First-principles data

crystal & space group & functional & remark & E$_{mix}$ (ref. Ti$_{2}$CoPd and Ti$_{2}$NiPd, both P4/mmm) [meV atom⁻¹] \\
\hline
Ti6CoNi2Pd3 & Cmmm & WC & doubtful: it includes the strain energy of another functional's geometry & 2.031 \\